First-principles data

The V(O)-Li(Ga) complex in monoclinic Ga₂O₃ (charge +2, spin 1, on the Ga site with 4 O at a mean 1.84 Å and the O site with 3 Ga at a mean 1.91 Å, about Cs symmetry, nucleus: Ga with 4 O at 1.83 to 1.89 Å, 1.89 Å from the atom with the most spin, mean of 2 alike) was studied in PBEsol on HSE06 geometries, where its CQ(⁶⁹Ga) equals 19.3 MHz and its site spin magnetisation (Voronoi-cell integration) equals -0.004 electrons.
Within DFT-r2SCAN, the arsenic vacancy (V_As) close to the interface of indium-terminated InAs(001) with HfO₂ (at 5.0 Å into InAs off interface 1, the cation-terminated InAs (001) upper face bordering HfO₂, with bonds to 4 In) (remark: one site in one model; one charge is only metastable; the defect moves or rebonds away from this site; not converged with the cell's size; the same calculation in HSE06 missed its lab check) is found to have an ε(-1/-3) − E_VBM, InAs of 0.86 eV and an ε(-2/-3) − E_VBM, InAs of 0.87 eV.
SiH₂Cl₂* → SiHCl₂* + H* on Ru/Si-terminated CsCl-type RuSi(110) with 7.2 Cl/nm² preadsorbed (slab area 0.97 × 10⁻¹⁴ cm² per cell) was studied in harmonic transition-state theory on rev-vdW-DF2 (remark: this method missed its lab check on clean surfaces' barriers; the layer rearranges into a higher form than its reference, and a lower one may exist; an adsorbed state may be short-lived; the surface itself rearranges), where its log₁₀(k_−1/s⁻¹), reverse step, per site with θ = 1 for each reacting adsorbate, T = 300 °C equals 10.2.
Within ωB97M-V/SMD//B3LYP-D4, the fifth intermediate in the aqueous cleavage of the Si-N bond of Si(NHSiH3)(NH2)2-NH2 (a cluster model of silicon nitride) by two HF (3 further explicit waters, etchant at 1 mol/L, its parts already together, associative path; at this point: adduct) is found to have a Si-N WBO (bond to leaving group) of 0.43, a q_IAO(central Si) of 1.75 e and an IAO atomic charge on the departing N atom of -0.74 e.
a w-Al₀.₆₇Sc₀.₃₃N(0001) capacitor (W(110) electrodes, shorted, V = 0) (8 cation planes thick, ordered alloy with zigzag chains of the rarer cation, bcc W strained to fit the film, abrupt single-domain model, with 1/3 N added for each outermost cation at its top interface, polarized toward the top interface, at the interface that the polarization points away from) was studied in r²SCAN+rVV10 (remark: not checked against measurements), where its number of contacts per unit area between film N and electrode W atoms equals 18.1 per nm², its shortest N(film)–W(electrode) distance equals 2.05 Å, its average N(film)–W(electrode) contact distance equals 2.31 Å, its number of contacts per unit area between film Al and electrode W atoms equals 18.1 per nm², its shortest Al(film)–W(electrode) distance equals 2.68 Å and its average Al(film)–W(electrode) contact distance equals 3.05 Å.
Within PBE0-D3(BJ)/SMD//B3LYP-D4, Ge–Ge bond cleavage in GeH(GeH₃)₂-GeH₃ (Ge cluster model) by H2O, assisted by NH₃, in aqueous solution (direct mechanism with no adduct intermediate, 3 additional explicit waters, etchant concentration 1 mol/L) (remark: this method missed its lab check; ωB97M-V's barriers for Ge and SiGe are far above those from measured etch rates) is found to have a ΔG‡ at 25 °C (maximum rise in G from the reactants or any prior minimum) of 135.4 kJ mol⁻¹ and a base-10 logarithm of the per-bond Eyring rate in s⁻¹ at 25 °C and an etchant concentration of 1 mol L⁻¹ of -10.9.
Within DFT-r2SCAN, an O atom (bonded to 2 In, 1 Ga and 1 Zn; 3.88 Å from the defect) at an O vacancy with one H 2.2 Å away (charge -1; as H on metal; the missing O was bonded to 1 In, 1 Ga and 1 Zn; the metals nearest to the vacant site are In at 1.6 Å, Ga at 1.7 Å, Zn at 2.5 Å, Zn at 2.7 Å and Ga at 3.7 Å) in a-InGaZnO₄ (remark: such values missed their lab check; a learned potential made the glass; metals trap two of the electrons, and in HSE06 such forms are almost never as stable as charge +1) is found to have a ¹⁷O C_Q of -3.41 MHz and a quadrupolar asymmetry parameter ηQ of 0.61.
Within r²SCAN+rVV10, the band of the Si-O stretch of OH bonded to Si (mixed with the bend of OH bonded to Hf and Si; bend of OH bonded to Si; the higher in wavenumber of 2 such; one mode per cell) at the reacting site after the step Hf-O-H* + SiH3(NiPr2) → Hf-O-SiH3* + HNiPr2 (earlier: HfCl4 binds at O-H and loses Cl as HCl, then H2O replaces the grafted group's Cl with OH, releasing HCl (three times)) on SiO₂(101) (α-cristobalite, 4.9 single silanols/nm²) (computational cell 1.6 nm² in area) (remark: the product may have lower forms) is found to have a bond length averaged over the stretching bonds of 1.615 Å, a Cartesian IFC between the bonded atoms in the bond direction of 27.9 eV/Å² and a contribution of the assigned motion to the band of 36 %.
the reaction Si2H6* → SiH3SiH2* + H* on Si-terminated tetragonal MoSi2(112) precovered with 3.6 (Cp) per nm² (slab area 1.65 × 10⁻¹⁴ cm² per cell) was studied in optB88-vdW//rev-vdW-DF2 (remark: the same calculation in rev-vdW-DF2 missed its lab check on clean surfaces' barriers; the layer rearranges into a higher form than its reference, and a lower one may exist; the search may have missed a lower arrangement of the layer; the clean surface's cell may differ in width; it binds differently on the clean surface), where its transition-state energy relative to that on the clean surface, both referenced to the gas phase equals 0.70 eV.
Within harmonic transition-state theory on RPBE//rev-vdW-DF2, the reaction Ni(tmeda)Cl2* → Ni(CH3N(CH3)CH2CHN(CH3)CH3)Cl2* + H* on Al-terminated NiAl(100) (tmeda: tetramethylethylenediamine) (remark: may be bound too weakly, as this method favours another spin; the barrier may be far too high, as the path may not begin at the reactant's lowest pose; it probably has a faster way to split) is found to have a log10 kf(200 °C) in s⁻¹ of 3.6, a log10 kf(300 °C) in s⁻¹ of 5.6, a log10 kf(400 °C) in s⁻¹ of 7.0, a log₁₀(k_−1/s⁻¹), reverse step, per site with θ = 1 for each reacting adsorbate, T = 300 °C of 3.0 and a reactive sticking coefficient at 300 °C (log10) of 0.0.
the aqueous conversion of [Sn(C2H8NO)2(OH)2]²⁺ (distorted seesaw, singlet, ligand bound by 2 alcohol OH, protonated at amine N ×2 and coordinated alcohol O ×2) to [Sn(C2H7NO)(C2H8NO)(OH)]²⁺ (seesaw, singlet, ligand bound by 2 alcohol OH and 1 amine N, protonated at amine N and coordinated alcohol O ×2) (balanced by liquid water; ligand, in any protonation state: ethanolamine) was studied in ωB97M-V/SMD//B3LYP-D4 with no outer waters (remark: not checked against measurements), where its standard free energy change ΔG° at 25 °C equals -0.7 kJ mol⁻¹.
Within transition-state theory on rev-vdW-DF2//r²SCAN+rVV10, the ligand transfer F* + SiCl3(CH3) → Cl* + SiFCl2(CH3), which hands Cl to a top Al atom (originally bonded to 4 F and 2 O) on a-AlOF (periodic surface cell, 1.39 nm² in area) (remark: r2SCAN+rVV10 missed its lab check on barriers; one site of one small amorphous model; the barrier may be largely the molecule's release from another site; the starting site has a lower form) is found to have a log10 of the gas-surface reaction rate per open site in s⁻¹ at 1 Torr and 150 °C, gas phase as the initial state of -6.9, a log10 of the gas-surface reaction rate per open site in s⁻¹ at 1 Torr and 250 °C, gas phase as the initial state of -5.5, a log10 of the gas-surface reaction rate per open site in s⁻¹ at 1 Torr and 350 °C, gas phase as the initial state of -4.6, a log10(k/s⁻¹) from the adsorbed state at 150 °C of -0.8, a log10(k/s⁻¹) from the adsorbed state at 250 °C of 1.7 and a log10(k/s⁻¹) from the adsorbed state at 350 °C of 3.4.
Within DFT-r2SCAN, an O atom (bonded to 1 Ga and 2 Zn at 1.83 to 1.99 Å) in a-Ga-Zn-O (cation ratio Ga:Zn = 5:1) (undefected host, quenched structure no. 3) (remark: such values missed their lab check; a learned potential made the glass) is found to have a ¹⁷O C_Q of 5.75 MHz and a quadrupolar asymmetry parameter ηQ of 0.45.
Within RPBE//rev-vdW-DF2, CH₃CH(CH₃)OH* → CH₃C(CH₃)OH* + H* on acac-precovered Mo(110) (2.3 acac/nm²) (1.75 nm² cell, acac: acetylacetonate) (remark: the layer has a lower arrangement that the search missed; the barrier may be too high, as the path starts above the reactants' lowest state) is found to have an energy of the activated complex relative to the reactant in the gas phase of 2.19 eV.
Within DFT-r2SCAN, diffusion of the O interstitial or interstitialcy along the Σ3 (112)[1-10] symmetric tilt grain boundary in rock-salt TiN (remark: not checked against measurements) is found to have a segregation energy relative to the same defect in bulk TiN (negative = favourable) of -5.60 eV.
the O penetration TS at CoSi₂(110) (Co/Si-terminated) (O coverage 1.2 atoms/nm², between the most stable surface site and the most stable subsurface site up to 2.15 Å deep) was studied in rev-vdW-DF2, where its greatest distance moved by a host atom equals 0.65 Å and its energy penalty for host lattice deformation equals 1.98 eV.
Within HISS, interstitial C next to interstitial O in 4H-SiC (P63mc) (net spin 0 μB at charge 0 and 1 μB at charge -1, in a metastable form at charge 0) (remark: this method missed its lab check) is found to have a transition level ε(0/1-) measured from the VBM of 2.08 eV and a transition level ε(0/1-) measured down from the CBM of 1.60 eV.
Within ωB97M-V/SMD//B3LYP-D4, In-P bond oxidation in an aqueous medium with H₂O₂ as the oxidizing agent (InP represented by an In(OH)₂(H₂O)-PH₂ cluster) (with 1 more explicit water and 1 M etchant, oxidation over multiple steps) (remark: this method missed its lab check; includes the metal's uptake of water; the metal may hold too few waters) is found to have an electronic energy change from the isolated reactants to the fourth TS (cleavage of the indium–phosphorus bond) of -337.6 kJ mol⁻¹ and an electronic energy ΔE of the product complex referenced to the free reactants of -368.9 kJ mol⁻¹.
the oxidation of the Si–Ge bond in the SiGe cluster model Si(GeH₃)(OH)F-GeH₃ by HO₂⁻ in water (explicit solvation by 3 extra waters, 1 molar etchant, oxidation in more than one elementary step) was studied in LC-ωPBE-D3(BJ)/SMD//B3LYP-D4 (remark: this method missed its lab check; ωB97M-V's barriers for Ge and SiGe are far above those from measured etch rates), where its ΔG‡ at 25 °C (maximum rise in G from the reactants or any prior minimum) equals 69.9 kJ mol⁻¹ and its base-10 logarithm of the per-bond Eyring rate in s⁻¹ at 25 °C and an etchant concentration of 1 mol L⁻¹ equals 0.5.
Within r²SCAN+rVV10, an unsupported 5-cation-layer slab model of the (111) surface of cubic fluorite CeO₂ (Fm-3m) (NH₃ coverage of 3 per 51 Å² on each side) (remark: not checked against measurements) is found to have an interlayer relaxation between cation layers 1 and 2 relative to the bulk (numbered from the surface, averaged over both faces) of -0.4 % and an interlayer relaxation between cation layers 2 and 3 relative to the bulk (numbered from the surface, averaged over both faces) of 0.1 %.
Within DFT-r2SCAN, an O atom (bonded to 2 Ga and 1 Zn; 3.11 Å from the defect) at an O vacancy holding one H (charge +1; as H on metal; the missing O was bonded to 1 In and 2 Ga; nearest metals Ga at 1.7 Å, In at 2.7 Å, Ga at 2.9 Å, Ga at 3.0 Å and Zn at 3.1 Å) in a-In–Ga–Zn–O with cation ratio In:Ga:Zn = 1:2:1 (remark: such values missed their lab check; a learned potential made the glass) is found to have a ¹⁷O C_Q of -4.84 MHz and a quadrupolar asymmetry parameter ηQ of 0.79.
monolayer ZrSSe on monolayer HfSe₂, S-Zr-Se from the bottom, in the stacking halfway between AbC AcB and AbC BaC (sites labeled bottom to top, uppercase for anions and lowercase for cations, strained to the same lattice parameter) was studied in optB86b-vdW (remark: not checked against measurements), where its out-of-plane potential difference (top minus bottom, in vacuum) equals -61.0 mV.
Within r²SCAN+rVV10, bromine-exchanged hydroxylated α-Al₂O₃(0001) (15.3 bridging OH nm⁻², 5.1 nm⁻² of them replaced by Br) (periodic surface cell, 1.37 nm² in area) (remark: a rebuilt layer, which a real surface needn't reach) is found to have a LUMO level of the upper half of the slab relative to vacuum of -2.20 eV.
Within DFT-PBEsol, N at the Σ11 (113)[1-10] symmetric tilt grain boundary in fcc Ag (one solute atom per 0.70 nm²) (remark: the same calculation in r2SCAN missed its lab check) is found to have a min E_seg vs. interstitial solute in bulk Ag (E_seg < 0: segregation favored) of -0.48 eV.